First-principles data

According to MACE-MPA-0 (machine-learned potential), Sr2Pb2ZrSnTi2O12 (space group I4mm) (remark: doubtful: the cell and its end members may not have kept one structure) has a mixing energy relative to SrPbZrTiO6 and SrPbSnTiO6 in the P4mm structure of -0.744 meV/atom.